According to r2SCAN meta-GGA, orthorhombic TiCoSi4 (Amm2) has a volume of 12.9 Å³ per atom.

According to DFT (PBEsol), tetragonal HfO2(100) surface (P42/nmc) (5.4-Å-thick slab) has an ionization potential of 4.65 eV.

At the DFT (PBEsol) level, the Ta_{Ti} defect (site 3 of 4) in monoclinic ordered Zr0.5Ti0.5Si (Pm) (25% Ta substitution) (remark: doubtful: the average over energy may be far from the value at the Fermi level itself, and can even change the other way) shows a density of states within about 0.4 eV of the Fermi level of 0.375 states/eV per atom.

According to r2SCAN meta-GGA, the (001) surface of LaB12 (Fm-3m) (7.6 Å film) (remark: doubtful: it includes the strain energy of another functional's geometry) has a surface energy of 3.45 J/m².